{"compound": "nickeline (nickel monoarsenide)", "space_group": "P6₃/mmc", "system": "+1.5% uniaxial strain along [0001]", "expt.": "unstrained NiAs (NiAs type, P63/mmc): a = 3.61, c = 5.03 Å; unstrained NiAs (niccolite, P63/mmc): density 7.784 g/cm³ (298 K)", "method": "DFT-PBEsol", "lattice constant a [Å]": 3.582, "length of lattice vector c [Å]": 5.016, "density ρ [g/cm³]": 7.961, "average nearest-neighbor distance ⟨d_NN⟩ [Å]": 2.419, "distance from nickel to the closest atom in its first coordination shell [Å]": 2.419, "distance from nickel to the furthest atom in its first coordination sphere [Å]": 2.508}